Simulation summary

substitutional Sb on Si sites at the WSi2(110)/TiN(111) interface (tetragonal WSi2, Ti-terminated TiN), substituting on the most compressed Si site, one solute atom per 0.71 nm², matched at 4:9 surface cells, rotated by 0.2°, TiN strained by 1.2% and 0.4% by r2SCAN (remark: not checked against measurements; an idealized interface, with no sites tried inside the TiN) → solute segregation energy, referenced to a substitutional site in bulk WSi2 (negative values favour segregation) -0.07 eV
substitutional Sb on Si sites at the (112)[1-10] symmetric tilt grain boundary of C11b-WSi2, substituting on the most open Si site, one solute atom per 0.82 nm² by r2SCAN (remark: not checked against measurements) → solute segregation energy, referenced to a substitutional site in bulk WSi2 (negative values favour segregation) -0.88 eV
S substituting for Si at the coincidence interface of tetragonal WSi2(110) with Si-terminated 3C-SiC(111), one solute atom per 0.71 nm², matched at 4:9 surface cells, rotated by 0.2°, SiC strained by -1.7% and -2.5% by r2SCAN (remark: not checked against measurements; an idealized interface, with no sites tried inside the SiC) → segregation energy at the most stable site, relative to a substitutional site in bulk WSi2 (negative = favorable segregation) -2.79 eV
As_Si substitutional defect at the coincidence-site interface of tetragonal-phase WSi2(110) and Ta-terminated WC-structured TaN(0001), one solute atom per 0.71 nm², matched at 4:9 surface cells, rotated by 0.2°, TaN strained by 3.1% and 2.3% by r2SCAN (remark: not checked against measurements; an idealized interface, with no sites tried inside the TaN) → segregation energy at the most stable site, relative to a substitutional site in bulk WSi2 (negative = favorable segregation) -0.43 eV